Calculated properties

## LaZn₂Ga₅ (Immm)
DFT (r2SCAN) results
enthalpy of formation: -0.3 eV/atom

## YAu9Zn3 (C2/m)
DFT (r2SCAN) results
closest Au–Zn contact distance: 2.61 Å
NN Zn–Zn separation: 2.65 Å
closest Y–Au contact distance: 3.17 Å